1. monoclinic S6TiZr2 (C2/m): r2SCAN+rVV10 C44 45.1 GPa, C55 30.4 GPa, C66 23.4 GPa, C15 6.6 GPa, C25 10.2 GPa, C35 37.1 GPa
2. monoclinic Br4CsKMn (P2_1/m): r2SCAN+U+rVV10 (remark: elastically unstable) C46 -2.7 GPa
3. monoclinic Ca8In2Sn (C2/m): DFT (r2SCAN) C11 45.4 GPa, C12 14.1 GPa, C13 14.3 GPa, C22 60.2 GPa, C23 19.8 GPa, C33 50.8 GPa
4. monoclinic CuPd4Sn (C2/m): DFT (r2SCAN) C11 248 GPa, C12 154 GPa, C13 98.8 GPa, C22 189 GPa, C23 143 GPa, C33 260 GPa
5. Co3Mn(PO4)4 (Pm): r2SCAN+U C46 -5.4 GPa
6. monoclinic Ag2CdSSe3Si (Cm): r2SCAN+rVV10 C44 14.3 GPa, C55 17.3 GPa, C66 8.9 GPa, C15 1.3 GPa, C25 3.5 GPa, C35 3.2 GPa
7. monoclinic Ru2Sb3Te (Pm): DFT (r2SCAN) C46 0.3 GPa
8. rhombohedral Au2GaPdSc4 (R-3m): DFT (r2SCAN) C11 169 GPa, C12 86.5 GPa, C13 71.7 GPa, C33 185 GPa, C44 37.3 GPa, C14 -13.4 GPa